{"formula": "Cl on Si at the coincident-site interface of tetragonal MoSi2 (110) and bcc Ta (110)", "case": "solute replaces Si, solute–interface distance 1.2 Å, concentration 1 atom per 1.06 nm², surface meshes matched 3:7, azimuthal rotation 24.7°, epitaxial strains in Ta of 1.4% and -3.1%", "xc": "r²SCAN", "remark": "not checked against measurements; an idealized interface, with no sites tried inside the Ta", "segregation energy from a substitutional site in bulk MoSi2 (negative if bound) [eV]": -1.39}
{"formula": "Sb substituting for Si at the coincidence interface of tetragonal MoSi2(110) with Ru(0001)", "case": "areal solute density 1/1.24 nm⁻², commensurate 7:19 surface cells, θ = 4.2°, ε(Ru) = 1.6%, 1.3%", "xc": "r²SCAN", "remark": "not checked against measurements; an idealized interface, with no sites tried inside the Ru", "segregation energy from a substitutional site in bulk MoSi2 (negative if bound) (most stable site) [eV]": -0.49}
{"formula": "W substituting for Si at the (211) twin boundary in C11b MoSi2", "case": "substituting on the most compressed Si site, one solute atom per 0.85 nm²", "xc": "r²SCAN", "remark": "not checked against measurements", "segregation energy from a substitutional site in bulk MoSi2 (negative if bound) [eV]": -1.59}
{"formula": "P substituting for Si at the coincidence interface of tetragonal MoSi2(110) with N-terminated TiN(111)", "case": "solute on an Si site, 1.8 Å from the interface, 0.71 nm²/solute, 4:9 matched surface cells, rotated 0.1°, TiN strained by 0.9%/0.6%", "xc": "r²SCAN", "remark": "not checked against measurements; an idealized interface, with no sites tried inside the TiN", "segregation energy from a substitutional site in bulk MoSi2 (negative if bound) [eV]": -0.31}